[r²SCAN] ZnTe (space group F-43m) doped with 5.6×10²⁰ cm⁻³ Cu occupying 3.12% of the Zn sublattice, neutral dopants in a periodic supercell, undoped r2SCAN+rVV10 lattice parameters (remark: the same calculation in HSE06 missed its lab check): SOC correction to m*_opt for the undoped host with rigid bands filled to the same hole density = 13 %
[r²SCAN] MgZnO2 (Pmc2₁) containing 6.6×10²⁰ cm⁻³ Ga dopants on Zn sites (Ga occupancy of 3.12% of the Zn sites), atomically ordered alloy, neutral dopants on a regular lattice, r2SCAN cell of the dopant-free crystal (remark: the same calculation in HSE06 missed its lab check): [m_opt(SOC) − m_opt(no SOC)]/m_opt(no SOC) for the rigid-band pristine host with the same number of electrons = 0.0 %
[r²SCAN] I-doped SnO2 (P42/mnm, 3.12% of O sites substituted, 1.7×10²¹ cm⁻³), periodic array of neutral dopants, at the undoped r2SCAN lattice, site symmetry m (remark: the same calculation in HSE06 missed its lab check; the host is distorted throughout the cell; another form is close in energy, and other methods may prefer it): [m_opt(SOC) − m_opt(no SOC)]/m_opt(no SOC) for the rigid-band pristine host with the same number of electrons = 0.0 %
[r²SCAN] anatase TiO2 (I41/amd) containing 4.6×10²⁰ cm⁻³ substitutional Sb on Ti sites (1.56% site fraction), periodic dopants in the neutral charge state, lattice vectors of the r2SCAN-relaxed undoped host (remark: the same calculation in HSE06 missed its lab check): [m_opt(SOC) − m_opt(no SOC)]/m_opt(no SOC) for the rigid-band pristine host with the same number of electrons = 0.0 %
[r²SCAN] CdTe (space group F-43m) doped with 9.0×10²⁰ cm⁻³ N occupying 6.25% of the Te sublattice, neutral dopants in a periodic supercell, undoped r2SCAN+rVV10 lattice parameters (remark: the same calculation in HSE06 missed its lab check): SOC correction to m*_opt for the undoped host with rigid bands filled to the same hole density = 15 %
[r²SCAN] ZnTe (space group F-43m) doped with 5.6×10²⁰ cm⁻³ Al occupying 3.12% of the Zn sublattice, neutral dopants in a periodic supercell, undoped r2SCAN+rVV10 lattice parameters (remark: the same calculation in HSE06 missed its lab check): [m_opt(SOC) − m_opt(no SOC)]/m_opt(no SOC) for the rigid-band pristine host with the same number of electrons = 1 %
[r²SCAN] Pmc21 MgZnO2 doped with 2.6×10^21 cm^-3 Nb on Mg sites (12.5% substitution), atomically ordered alloy, neutral dopants on a regular lattice, r2SCAN cell of the dopant-free crystal (remark: the same calculation in HSE06 missed its lab check): [m_opt(SOC) − m_opt(no SOC)]/m_opt(no SOC) for the rigid-band pristine host with the same number of electrons = 0.0 %
[r²SCAN] V-doped ZnO (P63mc, 2.78% of Zn sites substituted, 1.2×10²¹ cm⁻³), periodic dopants in the neutral charge state, lattice vectors of the r2SCAN-relaxed undoped host (remark: the same calculation in HSE06 missed its lab check): [m_opt(SOC) − m_opt(no SOC)]/m_opt(no SOC) for the rigid-band pristine host with the same number of electrons = 0.0 %